Simulation summary

FeCoAu2 (space group I4/mmm) by DFT-r2SCAN → cell volume per atom 14.8 Å3/atom